{"compound": "TiMn2Ga", "space_group": "Fm-3m, #225", "system": "fixed WMn2Ga cell", "method": "MACE-MPA-0 (machine-learned potential)", "remark": "without LO-TO splitting", "highest phonon wavenumber at q = 0 (without LO–TO splitting) [cm⁻¹]": 258}
{"compound": "Cd2AgGaTe4", "space_group": "I-42m", "system": "on the lattice of Mg2AgGaTe4", "method": "GGA-PBEsol", "remark": "without LO-TO splitting", "highest phonon wavenumber at q = 0 (without LO–TO splitting) [cm⁻¹]": 199}
{"compound": "Sn2Ge9Si", "space_group": "P3m1", "method": "GGA-PBEsol", "remark": "without LO-TO splitting", "highest phonon wavenumber at q = 0 (without LO–TO splitting) [cm⁻¹]": 368}
{"compound": "NiAs-type SnCu", "system": "biaxially strained by +1.2% in the (10-10) plane", "method": "HSE03", "remark": "without LO-TO splitting", "highest phonon wavenumber at q = 0 (without LO–TO splitting) [cm⁻¹]": 210}